Simulation summary

r2SCAN+rVV10 gives the reaction Si-O + NH3 → Si-NH2 + H-O of one molecule with one Si-O bond in amorphous SiO2 (OH/Si = 1/6, modeled as Si36O75H6) (at the top of the reaction barrier for one typical 1.62 Å bond, first shell of attacked Si: 4 O, of departing O: 2 Si, starting angle at O 137°) (remark: the glass is a bond-switching model) a Bader charge of the attacked Si of 3.23 e, a Bader charge of the leaving O of -1.54 e, a Bader charge of the molecule's N of -1.52 e and a Bader charge of the transferred H of 0.55 e.
r2SCAN+rVV10 gives the reaction Si-O + HCl → Si-Cl + H-O of one molecule with one Si-O bond in OSG (SiCOH) with one methyl group per three Si atoms (modeled as Si30C10O55H30) (in the cleavage product of one 1.65 Å bond selected for a low saddle-point energy, between the attacked Si (bonded to 3 O, 1 C) and the leaving O (bonded to 2 Si, bond angle 122°)) (remark: the glass is a bond-switching model) a Bader charge of the attacked Si of 3.07 e, a Bader charge of the leaving O of -1.46 e, a Bader charge of the molecule's Cl of -0.76 e and a Bader charge of the transferred H of 0.64 e.
r2SCAN+rVV10 predicts that the reaction Si-H + H2S → Si-SH + H2 of one molecule with one Si-H bond in amorphous Si36N22C28H54 (SiCN:H, [H] = 39 at.%) (at one 1.5 Å bond picked for a low product, with the attacked Si bonded to 1 H, 1 N and 2 C, and the leaving H to 1 Si, before the molecule comes) (remark: the glass is a bond-switching model) has a Bader charge of the attacked Si of 2.83 e and a Bader charge of the leaving H of -0.68 e.
r2SCAN+rVV10 gives the reaction Si-N + H2 → Si-H + H-N of one molecule with one Si-N bond in amorphous-phase Si2N2O (at one 1.73 Å bond picked as typical, with the attacked Si bonded to 1 O and 3 N, and the leaving N to 3 Si at angles of 86° and 119° to the bond, with the molecule beside it, before it reacts) (remark: a learned potential made the glass) a Bader charge of the attacked Si of 3.12 e, a Bader charge of the leaving N of -2.32 e, a Bader charge of the molecule's attacking H of -0.10 e and a Bader charge of the transferred H of 0.05 e.
r2SCAN+rVV10 gives the reaction Si-O + HBr → Si-Br + H-O of one molecule with one Si-O bond in methylated silica glass (SiCOH) with three Si atoms for every two methyl groups (simulation cell Si27C18O45H54) (one 1.62 Å bond taken as typical, in a 139° Si–O–Si linkage with 4 O on the attacked Si and 2 Si on the leaving-group O, once the product has formed) (remark: the glass is a bond-switching model) a Bader charge of the attacked Si of 3.15 e, a Bader charge of the leaving O of -1.46 e, a Bader charge of the molecule's Br of -0.70 e and a Bader charge of the transferred H of 0.63 e.
r2SCAN+rVV10 predicts that the reaction Si-N + HF → Si-F + H-N of one molecule with one Si-N bond in amorphous-phase Si4O5N2 (at one 1.73 Å bond picked as typical, with the attacked Si bonded to 2 O and 2 N, and the leaving N to 3 Si at angles of 131° and 131° to the bond, at the transition state) (remark: a learned potential made the glass; the highest of 2 saddles; the attacked bond doesn't fully break; a higher saddle may lie on the way) has a Bader charge of the attacked Si of 3.20 e, a Bader charge of the leaving N of -2.07 e, a Bader charge of the molecule's F of -0.83 e and a Bader charge of the transferred H of 0.52 e.
r2SCAN+rVV10 predicts that the reaction Si-O + NH3 → Si-NH2 + H-O of one molecule with one Si-O bond in Si32P4O74 model of phosphosilicate glass with one phosphorus atom per eight silicon atoms (at one 1.65 Å bond picked for a low transition state, with the attacked Si bonded to 4 O, and the leaving O to 1 P and 1 Si at an angle of 153° to the bond, at the transition state) (remark: the glass is a bond-switching model; the highest of 2 saddles) has a Bader charge of the attacked Si of 3.23 e, a Bader charge of the leaving O of -1.43 e, a Bader charge of the molecule's N of -1.68 e and a Bader charge of the transferred H of 0.66 e.
r2SCAN+rVV10 gives the reaction Si-O + H2O → Si-OH + H-O of one molecule with one Si-O bond in F-doped silicon oxide (SiOF) with 7 at.% F (amorphous Si36F8O68 model) (pristine network before the molecule arrives, at one representative 1.63 Å bond from the attacked Si in its SiO4 unit to the leaving O, which bridges 2 Si at 130°) (remark: the glass is a bond-switching model) a Bader charge of the attacked Si of 3.27 e and a Bader charge of the leaving O of -1.63 e.
r2SCAN+rVV10 gives the reaction Si-O + NH3 → Si-NH2 + H-O of one molecule with one Si-O bond in non-crystalline silicon oxycarbide containing 9 atom % C but no H (simulation cell Si42C10O64) (at one 1.66 Å bond picked as typical, with the attacked Si bonded to 3 O and 1 C, and the leaving O to 2 Si at an angle of 129° to the bond, before the molecule comes) (remark: the glass is a bond-switching model) a Bader charge of the attacked Si of 3.14 e and a Bader charge of the leaving O of -1.63 e.
r2SCAN+rVV10 predicts that the reaction Si-O + NH3 → Si-NH2 + H-O of one molecule with one Si-O bond in non-crystalline SiO2 of normal mass density from a bond-switching simulation (no molecule present yet, one scissile bond of 1.63 Å chosen for a low-energy TS, Si to be attacked linked to 4 O, leaving-group O linked to 2 Si at 131° to that bond) (remark: the glass is a bond-switching model) has a Bader charge of the attacked Si of 3.26 e and a Bader charge of the leaving O of -1.63 e.
r2SCAN+rVV10 predicts that the reaction Si-H + H2O → Si-OH + H2 of one molecule with one Si-H bond in hydrogenated amorphous SiC with 42 atomic percent hydrogen (simulated as Si40C44H60) (at one 1.48 Å bond picked as typical, with the attacked Si bonded to H at 1.48, C at 1.92, C at 1.93 and C at 2.03 Å, and the leaving H to 1 Si, with the molecule beside it, before it reacts) (remark: the glass is a bond-switching model) has a Bader charge of the attacked Si of 2.58 e, a Bader charge of the leaving H of -0.66 e, a Bader charge of the molecule's O of -1.25 e and a Bader charge of the transferred H of 0.60 e.
r2SCAN+rVV10 gives the reaction Si-H + HF → Si-F + H2 of one molecule with one Si-H bond in amorphous Si46N32C26H28 (SiCN:H, [H] = 21 at.%) (at one 1.49 Å bond picked as typical, with the attacked Si bonded to H at 1.49, N at 1.80, C at 1.88 and C at 1.96 Å, and the leaving H to 1 Si, before the molecule comes) (remark: the glass is a bond-switching model) a Bader charge of the attacked Si of 2.77 e and a Bader charge of the leaving H of -0.67 e.
r2SCAN+rVV10 gives the reaction Si-O + HF → Si-F + H-O of one molecule with one Si-O bond in a-SiOCN containing 11 at.% H (Si40O40N18C10H14 cell) (at one 1.65 Å bond picked for a low transition state, with the attacked Si bonded to 1 O, 2 N and 1 C, and the leaving O to 2 Si at an angle of 121° to the bond, at the transition state) (remark: the glass is a bond-switching model; the highest of 2 saddles) a Bader charge of the attacked Si of 3.04 e, a Bader charge of the leaving O of -1.55 e, a Bader charge of the molecule's F of -0.80 e and a Bader charge of the transferred H of 0.68 e.
r2SCAN+rVV10 gives the reaction Si-C + H2O → Si-OH + H-C of one molecule with one Si-C bond in a-SiBCN containing 8 at.% H (Si28B24N54C8H10 cell) (at the saddle point for one representative bond, initial d(Si–C) = 1.9 Å, attacked Si bound to 2 N + 2 C, leaving C to 2 B + 2 Si, initial angles to the bond at C = 95°, 115°, 130°) (remark: the glass is a bond-switching model; other bonds change too; the attacked bond doesn't fully break) a Bader charge of the attacked Si of 2.94 e, a Bader charge of the leaving C of -2.42 e, a Bader charge of the molecule's O of -1.41 e and a Bader charge of the transferred H of 0.36 e.
r2SCAN+rVV10 predicts that the reaction Si-H + NH3 → Si-NH2 + H2 of one molecule with one Si-H bond in amorphous SiN:H network in which H makes up 20% of the atoms (Si44N62H26 cell) (at one 1.48 Å bond picked for a low transition state, with the attacked Si bonded to H at 1.48, N at 1.72, N at 1.73 and N at 1.75 Å, and the leaving H to 1 Si, before the molecule comes) (remark: the glass is a bond-switching model) has a Bader charge of the attacked Si of 3.00 e and a Bader charge of the leaving H of -0.68 e.
r2SCAN+rVV10 gives the reaction Si-O + H2O → Si-OH + H-O of one molecule with one Si-O bond in amorphous-phase Al2SiO5 (at one 1.61 Å bond picked for a low product, with the attacked Si bonded to 4 O, and the leaving O to 1 Si and 1 Al at an angle of 113° to the bond, before the molecule comes) (remark: a learned potential made the glass) a Bader charge of the attacked Si of 3.22 e and a Bader charge of the leaving O of -1.62 e.